Calculated properties

Compound; Space group; Case; Functional; Result; experiment
δ-GaSe; P63mc; -2.4% uniaxial strain along [1-100]; HSE06+D3; "unit cell dimension a 3.699 Å; c-axis length 33.00 Å; ρ_calc 4.979 g/cm³; mean nearest-neighbor separation 2.437 Å; d_min(Se–first shell) 2.437 Å; longest Se bond length in the first coordination shell 2.454 Å"; "unstrained GaSe (phase not stated): density = 5.03 g/cm³ (298 K); unstrained GaSe (δ, P63mc): a = 3.755, c = 31.99 Å (single crystal, X-ray diffraction)"
Ta₅Cr₄Mo; P4/mmm; -; PET-OMat-S (machine-learned potential); volume per atom 15.3 Å3/atom; -